DFT results

r2SCAN+rVV10 run on hydroxylated h-La₂O₃(0001) with 10.0 OH nm⁻², C atom (in C7H12NOZr; bonded to 3 H and N; one of 2 alike) of the adsorbed product of the step O-Zr(C5H5)(NMe2)2* + H2O → O-Zr(C5H5)(NMe2)(OH)* + HNMe2 (earlier: ZrCp(NMe2)3 binds at O-H and loses NMe2 as HNMe2), adsorbed at an areal density of 0.83/nm² (remark: one of several forms of this termination; the surface is metastable, as it has a lower form; the product may have lower forms) finished: shortest bond length C-H = 1.10 Å, longest bond length C-H = 1.11 Å, bond length C-N = 1.45 Å, height above the adsorbate-free surface's top heavy atom = 2.2 Å
r2SCAN+rVV10 run on AlN(0001) with 3/4 ML of F (1 ML = one per top-layer Al atom), C atom (bonded to 3 H and Si, and to Al of the surface) of intact adsorbed SiMe3(NMe2), adsorbed at an areal density of 1.00/nm² (remark: the slab has an unscreened polarization field; a bond of the surface opens) finished: shortest bond length C-H = 1.09 Å, longest bond length C-H = 1.10 Å, bond length C-Si = 1.88 Å, bond length C-Al (to the surface) = 2.29 Å, height above the adsorbate-free surface's top heavy atom = 0.4 Å
r2SCAN+rVV10 run on clean Rh(111) surface, C atom (bonded to 3 H and C) of intact adsorbed HNEtMe, adsorbed at an areal density of 1.01/nm² finished: shortest bond length C-H = 1.09 Å, longest bond length C-H = 1.10 Å, bond length C-C = 1.51 Å, height above the adsorbate-free surface's top heavy atom = 3.2 Å
r2SCAN+rVV10 run on bare amorphous InGaZnO₄ substrate, C atom (in C2H6N; bonded to 3 H and N; C-N 1.45 Å; one of 2 alike) of the adsorbed product of the step Hf(NMe2)3* → Hf(NMe2)2* + NMe2* (earlier: Hf(NMe2)4 dissociates at its bond to NMe2), adsorbed at an areal density of 0.86/nm² (remark: one small patch, and a learned potential made the glass; the product may have lower forms) finished: shortest bond length C-H = 1.09 Å, longest bond length C-H = 1.10 Å, height above the adsorbate-free surface's top heavy atom = 1.6 Å
r2SCAN+rVV10 run on clean NiSi(010) (Pnma setting, b the shortest axis), C atom (bonded to 3 H and N; C-N 1.45 Å; one of 8 alike) of intact adsorbed Ta(NMe2)5, adsorbed at an areal density of 0.44/nm² (remark: the thin slab distorts; the surface is metastable, as it has a lower form; at best metastable, as a reacted form is lower) finished: shortest bond length C-H = 1.09 Å, longest bond length C-H = 1.10 Å, height above the adsorbate-free surface's top heavy atom = 5.8 Å
r2SCAN+rVV10 run on clean Mo(110) surface, C atom (in C4H11NSi; bonded to 2 H and C, and to 3 Mo of the surface) of reacted SiH3(NEt2) (split into C4H11NSi (on Mo) and 2 × H (on Mo)), adsorbed at an areal density of 0.89/nm² (remark: other products may be lower) finished: shortest bond length C-H = 1.11 Å, longest bond length C-H = 1.13 Å, bond length C-C = 1.54 Å, shortest bond length C-Mo (to the surface) = 2.38 Å, longest bond length C-Mo (to the surface) = 2.49 Å, height above the adsorbate-free surface's top heavy atom = 1.8 Å
r2SCAN+rVV10 run on bare Co(0001), C atom (bonded to 3 H and C) of intact adsorbed BuOH, coverage 1.19 per nm² finished: shortest bond length C-H = 1.09 Å, longest bond length C-H = 1.10 Å, bond length C-C = 1.52 Å, height above the adsorbate-free surface's top heavy atom = 3.7 Å
r2SCAN+rVV10 run on pristine wurtzite ZnO(101̄0), C atom (in C2H6Al; bonded to 3 H and Al) of the adsorbed product of the step AlMe3 → AlMe2* + Me*, adsorbed at an areal density of 0.75/nm² (remark: the product may have lower forms) finished: shortest bond length C-H = 1.09 Å, longest bond length C-H = 1.10 Å, bond length C-Al = 1.95 Å, height above the adsorbate-free surface's top heavy atom = 2.5 Å